Calculated properties

C3NH5Br (space group P-1), free-standing 2D crystal, 1 layer thick by HISS => calculated minimum direct band gap 5.465 eV